Computed values

KBr [P63/mmc] (temperature: 300) was studied in Boltzmann equation in PET-MAD, on a structure that the potential relaxed and DFT didn't, where its mean width of the phonons, as a share of their frequency, at 300 K by the Boltzmann equation in a learned potential equals 5.20 %.
Li$_{2}$InHf$_{2}$N$_{4}$F [R$\bar{3}$m] (temperature: 300) was studied in Boltzmann equation in PET-OMAD, on a structure that the potential relaxed and DFT didn't, where its mean width of the phonons, as a share of their frequency, at 300 K by the Boltzmann equation in a learned potential equals 26.77 %.
Within Boltzmann equation in PET-MAD, on a structure that the potential relaxed and DFT didn't, KTi2VO6 [P-31m] (temperature: 300) is found to have a mean width of the phonons, as a share of their frequency, at 300 K by the Boltzmann equation in a learned potential of 12.71 %.
Within Boltzmann equation in PET-MAD, on a structure that the potential relaxed and DFT didn't, Tl3La3Sc4S12 [R3] (temperature: 300) is found to have a mean width of the phonons, as a share of their frequency, at 300 K by the Boltzmann equation in a learned potential of 29.38 %.
Within Boltzmann equation in PET-MAD, on a structure that the potential relaxed and DFT didn't, NaHgSb [Pbca] (temperature: 300) is found to have a mean width of the phonons, as a share of their frequency, at 300 K by the Boltzmann equation in a learned potential of 12.10 %.
CsGeBi [Imm2] (temperature: 300) was studied in Boltzmann equation in PET-MAD, on a structure that the potential relaxed and DFT didn't, where its mean width of the phonons, as a share of their frequency, at 300 K by the Boltzmann equation in a learned potential equals 8.72 %.
K$_{2}$MgSiO$_{4}$ [Pca2$_{1}$] (temperature: 300) was studied in Boltzmann equation in PET-MAD, on a structure that the potential relaxed and DFT didn't, where its mean width of the phonons, as a share of their frequency, at 300 K by the Boltzmann equation in a learned potential equals 14.10 %.
AgSbSe$_{2}$ [P$\bar{4}$2$_{1}$m] (temperature: 300) was studied in Boltzmann equation in PET-MAD, on a structure that the potential relaxed and DFT didn't, where its mean width of the phonons, as a share of their frequency, at 300 K by the Boltzmann equation in a learned potential equals 8.74 %.
CrTaO$_{4}$ [P2/m] (temperature: 300) was studied in Boltzmann equation in PET-OMat, on a structure that the potential relaxed and DFT didn't, where its mean width of the phonons, as a share of their frequency, at 300 K by the Boltzmann equation in a learned potential equals 1.70 %, its share of the lattice thermal conductivity that is tunnelling between modes at 300 K by the Boltzmann equation in a learned potential equals 2.00 %, its share of the heat-carrying phonons' scattering that is by four-phonon collisions at 300 K by the Boltzmann equation in a learned potential equals 6.0 % and its free path beyond which half of the heat is carried at 300 K by the Boltzmann equation in a learned potential equals 46.8 nm.
Cs$_{2}$KGaS$_{3}$ [P2$_{1}$/c] (temperature: 300) was studied in Boltzmann equation in PET-MAD, on a structure that the potential relaxed and DFT didn't, where its mean width of the phonons, as a share of their frequency, at 300 K by the Boltzmann equation in a learned potential equals 9.81 %.
Pb$_{3}$Bi$_{4}$O$_{9}$ [R3] (temperature: 300) was studied in Boltzmann equation in PET-MAD, on a structure that the potential relaxed and DFT didn't, where its mean width of the phonons, as a share of their frequency, at 300 K by the Boltzmann equation in a learned potential equals 12.79 %.
Cs$_{3}$GaS$_{3}$ [P2$_{1}$/c] (temperature: 300) was studied in Boltzmann equation in PET-MAD, on a structure that the potential relaxed and DFT didn't, where its mean width of the phonons, as a share of their frequency, at 300 K by the Boltzmann equation in a learned potential equals 8.65 %.
Cs$_{3}$LiAg$_{2}$Si$_{3}$Te$_{9}$ [P2$_{1}$3] (temperature: 300) was studied in Boltzmann equation in PET-MAD, on a structure that the potential relaxed and DFT didn't, where its mean width of the phonons, as a share of their frequency, at 300 K by the Boltzmann equation in a learned potential equals 31.34 %.
Within Boltzmann equation in PET-MAD, on a structure that the potential relaxed and DFT didn't, PbSn$_{2}$GeTe$_{4}$ [R3m] (temperature: 300) is found to have a mean width of the phonons, as a share of their frequency, at 300 K by the Boltzmann equation in a learned potential of 8.73 %.
KHf2P3O12 [R-3c] (temperature: 300) was studied in Boltzmann equation in PET-MAD, on a structure that the potential relaxed and DFT didn't, where its mean width of the phonons, as a share of their frequency, at 300 K by the Boltzmann equation in a learned potential equals 9.12 %.
Cu3Au5S4 [R-3] (temperature: 300) was studied in Boltzmann equation in PET-MAD, on a structure that the potential relaxed and DFT didn't, where its mean width of the phonons, as a share of their frequency, at 300 K by the Boltzmann equation in a learned potential equals 32.70 %.
Cs$_{2}$HgSnSe$_{2}$S$_{2}$ [C2/c] (temperature: 300) was studied in Boltzmann equation in PET-MAD, on a structure that the potential relaxed and DFT didn't, where its mean width of the phonons, as a share of their frequency, at 300 K by the Boltzmann equation in a learned potential equals 11.94 %.
Within Boltzmann equation in PET-MAD, on a structure that the potential relaxed and DFT didn't, ordered Ga$_{0.5}$Al$_{0.5}$Cl$_{2}$ [Pnna] (temperature: 300) is found to have a mean width of the phonons, as a share of their frequency, at 300 K by the Boltzmann equation in a learned potential of 23.30 %.
Cs3NiO3 [P-1] (temperature: 300) was studied in Boltzmann equation in PET-OMat, on a structure that the potential relaxed and DFT didn't, where its mean width of the phonons, as a share of their frequency, at 300 K by the Boltzmann equation in a learned potential equals 8.12 %.
K$_{9}$NaNi$_{5}$O$_{10}$ [I4] (temperature: 300) was studied in Boltzmann equation in PET-OMat, on a structure that the potential relaxed and DFT didn't, where its mean width of the phonons, as a share of their frequency, at 300 K by the Boltzmann equation in a learned potential equals 15.54 %.
Cs$_{4}$BaScB$_{2}$AsO$_{10}$ [P2$_{1}$] (temperature: 300) was studied in Boltzmann equation in PET-MAD, on a structure that the potential relaxed and DFT didn't, where its mean width of the phonons, as a share of their frequency, at 300 K by the Boltzmann equation in a learned potential equals 10.31 %.
Within Boltzmann equation in PET-MAD, on a structure that the potential relaxed and DFT didn't, CsSrSbO$_{3}$ [P2$_{1}$3] (temperature: 300) is found to have a mean width of the phonons, as a share of their frequency, at 300 K by the Boltzmann equation in a learned potential of 9.93 %.
Within Boltzmann equation in PET-OMat, on a structure that the potential relaxed and DFT didn't, TaVO$_{4}$ [I4$_{1}$md] (temperature: 300) is found to have a mean width of the phonons, as a share of their frequency, at 300 K by the Boltzmann equation in a learned potential of 1.92 %, a share of the lattice thermal conductivity that is tunnelling between modes at 300 K by the Boltzmann equation in a learned potential of 5.25 %, a share of the heat-carrying phonons' scattering that is by four-phonon collisions at 300 K by the Boltzmann equation in a learned potential of 5.2 % and a free path beyond which half of the heat is carried at 300 K by the Boltzmann equation in a learned potential of 33.7 nm.
TlCu3O2 [P-3m1] (temperature: 300) was studied in Boltzmann equation in PET-MAD, on a structure that the potential relaxed and DFT didn't, where its mean width of the phonons, as a share of their frequency, at 300 K by the Boltzmann equation in a learned potential equals 13.49 %.
zinc-blende InSb [F-43m] (temperature: 300) was studied in Boltzmann equation in PET-MAD, on a structure that the potential relaxed and DFT didn't, where its mean width of the phonons, as a share of their frequency, at 300 K by the Boltzmann equation in a learned potential equals 0.98 %, its share of the lattice thermal conductivity that is tunnelling between modes at 300 K by the Boltzmann equation in a learned potential equals 1.12 %, its share of the heat-carrying phonons' scattering that is by four-phonon collisions at 300 K by the Boltzmann equation in a learned potential equals 20.8 % and its free path beyond which half of the heat is carried at 300 K by the Boltzmann equation in a learned potential equals 292.7 nm.
NaLiBrCl [R3m] (temperature: 300) was studied in Boltzmann equation in PET-MAD, on a structure that the potential relaxed and DFT didn't, where its mean width of the phonons, as a share of their frequency, at 300 K by the Boltzmann equation in a learned potential equals 18.85 %.
BaZnF$_{4}$ [Cmc2$_{1}$] (temperature: 300) was studied in Boltzmann equation in PET-MAD, on a structure that the potential relaxed and DFT didn't, where its mean width of the phonons, as a share of their frequency, at 300 K by the Boltzmann equation in a learned potential equals 9.70 %.
Within Boltzmann equation in PET-MAD, on a structure that the potential relaxed and DFT didn't, Ba$_{3}$V$_{2}$SeS$_{7}$ [I2$_{1}$3] (temperature: 300) is found to have a mean width of the phonons, as a share of their frequency, at 300 K by the Boltzmann equation in a learned potential of 8.61 %.
Within Boltzmann equation in PET-OMat, on a structure that the potential relaxed and DFT didn't, Sr$_{3}$Ir$_{2}$O$_{8}$ [P$\bar{6}$2c] (temperature: 300) is found to have a mean width of the phonons, as a share of their frequency, at 300 K by the Boltzmann equation in a learned potential of 1.48 %, a share of the lattice thermal conductivity that is tunnelling between modes at 300 K by the Boltzmann equation in a learned potential of 13.03 %, a share of the heat-carrying phonons' scattering that is by four-phonon collisions at 300 K by the Boltzmann equation in a learned potential of 6.0 % and a free path beyond which half of the heat is carried at 300 K by the Boltzmann equation in a learned potential of 58.5 nm.
Within Boltzmann equation in PET-MAD, on a structure that the potential relaxed and DFT didn't, Tl$_{2}$Hg$_{2}$Cd$_{4}$Te$_{7}$ [P4$_{2}$nm] (temperature: 300) is found to have a mean width of the phonons, as a share of their frequency, at 300 K by the Boltzmann equation in a learned potential of 10.54 %.
Cs$_{2}$HgGeSe$_{4}$ [C2/c] (temperature: 300) was studied in Boltzmann equation in PET-MAD, on a structure that the potential relaxed and DFT didn't, where its mean width of the phonons, as a share of their frequency, at 300 K by the Boltzmann equation in a learned potential equals 10.81 %.
Within Boltzmann equation in PET-MAD, on a structure that the potential relaxed and DFT didn't, LiSrAs [F$\bar{4}$3m] (temperature: 300, grain: 50) is found to have a mean width of the phonons, as a share of their frequency, at 300 K by the Boltzmann equation in a learned potential of 54.41 %.